Computed values

## BaYCuTe3 (Cmcm), (130) facet
r2SCAN+rVV10 results
ionization potential: 4.25 eV

## Pb3SnO8 (Immm), (001) surface
r2SCAN meta-GGA results
ionization potential: 7.39 eV